First-principles data

PET-OMat-S (machine-learned potential) gives FeIr3Ga2 (P4/mmm) (remark: without LO-TO splitting) an ω_max(Γ) of 257 1/cm.
HSE06 hybrid DFT predicts that a neutral Sb-on-B antisite (SbB) (site 2 of 2) in Ga2InB2Sb5 (Cm) (supercell size: 30 atoms) has a DOS within ~0.4 eV of EF of 0.123 states/eV per atom.